First-principles data

When a Zn atom (bonded to 3 O; to 4 O without the defect; 2.11 Å from the defect) at an O vacancy (charge 0; the missing O was bonded to 2 Ga and 1 Zn; nearest metals Ga at 1.1 Å, Zn at 2.1 Å, Ga at 2.8 Å, Ga at 3.0 Å and Ga at 3.2 Å) in amorphous-phase InGaZnO4 is calculated with DFT-r2SCAN (remark: such values missed their lab check; a learned potential made the glass), the ⁶⁷Zn C_Q is 54.5 MHz and the η (EFG) is 0.39. We ran r2SCAN+rVV10 on H2 adsorbed on SiO2 (amorphous, 4.1 OH/nm²) with the adsorbate from O-H* + Ru(PhEt)(Et-chd) → O-Ru(PhEt)(Et-chd·H)* (simulation cell cross-section 1.45 nm²) (remark: one patch of a glass that a learned potential made; the precursor's own reaction is doubtful; the slab has a lower form) and found that its difference in cell dipole moment, after minus before adsorption (positive if its positive end points outward) is -0.01 e Å, its adsorption-energy ZPE correction is 0.06 eV and its entropy change on adsorption (harmonic approximation, 250 °C, 1 bar) is -78 J/(mol K).